Calculated properties

Crystal  Space group  Functional  Result
Bi1 Nb2 Ta1  P42/mmc, #131  r2SCAN, with independent particles  optical constant k of the film at 193 nm 2.33; film refractive index at 193 nm 1.85; absorber thickness for OD = 3 at λ = 193 nm 46 nm
In1 O6 Sb3  I-42m, #121  r2SCAN+rVV10 with the gap of HSE06, with independent particles  optical constant k of the film at 193 nm 1.26; film refractive index at 193 nm 2.36
CuNbO3  R3c  r2SCAN+U with the gap of HSE06, with independent particles  optical constant k of the film at 193 nm 1.48; film refractive index at 193 nm 2.44
Bi4 Nb20 O13  P4/mmm, #123  r2SCAN, with independent particles  optical constant k of the film at 193 nm 2.28; film refractive index at 193 nm 1.58; absorber thickness for OD = 3 at λ = 193 nm 47 nm